We ran HSE06 hybrid DFT on CsBrF$_4$ (No. 140) and found that its theoretical E$_g$^dir is 5.50 eV and its mass density is 3.44 g/cc.